Crystal	Space group	Functional	Result
EuCuW2O8	P-1	r2SCAN+U	calculated band gap Eg 0.0 eV
BaSrBiF2	I4mm	r2SCAN+rVV10	F 2p electron count per atom (filled states) 5.7; barycentre of the filled part of the F 2p band referenced to the Fermi energy -6.48 eV
Sr3RhCmO6	R-3c	r²SCAN	Cm-site μ_spin magnitude (incl. SO coupling) 6.14 μB
Nb5MoMn4	P4/mmm	r²SCAN	bare Drude plasma energy 4.97 eV; unscreened plasma energy (minimum over polarisation directions) 4.17 eV; lowest plasmon energy 11.13 eV; solar absorptivity of the opaque material 38 %; visible light transmission (VLT) through a 10 nm film 10 %; spectral width of the indefinite-permittivity range 0.00 eV
Ca6Bi2NS	Fm-3m	r2SCAN+rVV10	S 3p electron count per atom (filled states) 5.4; barycentre of the filled part of the S 3p band referenced to the Fermi energy -5.70 eV
kappa-phase Hf9Mo4As	-	r²SCAN	As 4p electron count per atom (filled states) 3.8; barycentre of the filled part of the As 4p band referenced to the Fermi energy -4.43 eV
FrAlPo2	C2/c	HSE06	calculated band gap Eg 2.1 eV
NaNdO2	I41/amd	r²SCAN	splitting of the top two valence bands 0.00 eV
ZnFeO(PO4)	Cc	r2SCAN+U	electron effective mass along [010] 41 m₀
K3Na2NpO6	C2/m	r²SCAN	mean atomic volume 15 Å^3/atom
MnWF6	R-3	r2SCAN+U	⟨μ_spin(Mn)⟩ including induced moments 5 μB; ⟨μ_spin(W)⟩ including induced moments 2 μB
Ni2MnGa	Fm-3m	r²SCAN	CIE L* 75; CIE a* -10; CIELAB b* 9; C* value in CIELAB color space 13
VNi15Si4	P4/mmm	r²SCAN	average net Bader charge per V atom 1.17 e; average net Bader charge per Ni atom -0.19 e; average net Bader charge per Si atom 0.43 e
Ce2NiF10·8H2O	P21/c	r2SCAN+U+rVV10 shifted to the HSE06 gap	nb(589 nm) 1.67; refractive index n for 589 nm light polarised at 9° to the c axis 1.69; refractive index at 589 nm for light polarized almost perpendicular to the bc plane 1.76
KNaNpO3	P21/m	HSE06	calculated lowest direct bandgap 2.96 eV
Hf2Co3Ru	R-3m	r²SCAN	NN Co–Co separation 2.44 Å; shortest Co–Ru bond length 2.52 Å; shortest Hf–Ru bond length 2.88 Å